| compound | system | method | remark | e²qQ/h of ⁷³Ge [MHz] | spin density integrated over the atom's Voronoi cell [electrons] |
|---|---|---|---|---|---|
| rutile germanium(IV) oxide | V_Ge defect, charge -1, spin 1/2, about Cs symmetry, nucleus: Ge with 6 O at 1.77 to 1.96 Å, 3.48 Å from the atom with the most spin, mean of 2 alike | r2SCAN on HSE06 geometries | the state is in doubt | 44.3 | 0.001 |